Simulation summary

According to r2SCAN, from the Fermi surface, rhombohedral AlRu4Si3 (#146) has an average plasma frequency of 2.52 eV.

At the r²SCAN level, zinc aluminate spinel (#227) shows a calculated direct band gap of 4.77 eV.

At the r2SCAN+rVV10 level, orthorhombic HfTe6Cl6 (#57) (remark: without LO-TO splitting) shows a highest optical phonon frequency at Γ of 330 cm⁻¹.

At the r2SCAN with independent particles and HSE06's gap level, orthorhombic BaSbO2Cl (#63) shows a linear absorption coefficient at a wavelength of 350 nm of 0.00 per μm.